Task: estimate the DFT (r2SCAN) result for RuSr2O5 in C2.
Answer: volume 13.2 Å³ per atom